First-principles data

1. (100) MgCd2SSe2 surface (Immm), 7.8-Å-thick slab: TPSS ionization potential 5.2 eV
2. Hf4ZnAlN2 (P-6m2): MS0 (remark: doubtful: it includes the strain energy of another functional's geometry) formation energy -1.1 eV per atom